Simulation summary

According to harmonic transition-state theory on RPBE//rev-vdW-DF2, the bond scission of adsorbed CCF₂ that gives CCF* and F* on iridium (100) has a base-10 logarithm of the forward reaction rate constant in s⁻¹ at 200 °C of 4.5, a base-10 logarithm of the forward reaction rate constant in s⁻¹ at 300 °C of 6.0, a base-10 logarithm of the forward reaction rate constant in s⁻¹ at 400 °C of 7.0 and a log10 of the reverse rate coefficient in s⁻¹ per surface site at 300 °C, for unit coverages of the reacting species of 4.2.